Simulation summary

1. a-InGaZnO₄ with each replaced O exchanged for 2 Br, 0.9 per nm², starting from the bare surface, recoil ejection of ZnBr from the surface, collective outward surface-normal recoil of 12.58 eV on ZnBr with its co-shared ligands, 2 Zn-O, 1 Zn-Br and 1 Br-Zn substrate bonds, Zn 1.53 Å below the highest atom, 1.16 nm² cell, 0 K, one trajectory: r²SCAN molecular dynamics (remark: a learned potential made the glass) kinetic energy of the ZnBr along the normal (at 14.11 fs) 11.79 eV, kinetic energy of the ZnBr along the normal (at 25.51 fs) 10.83 eV, kinetic energy of the ZnBr along the normal (at 39.84 fs) 9.56 eV, kinetic energy of the ZnBr along the normal (at 55.27 fs) 8.18 eV, kinetic energy of the ZnBr along the normal (at 71.54 fs) 6.81 eV, kinetic energy of the ZnBr along the normal (at 88.47 fs) 5.52 eV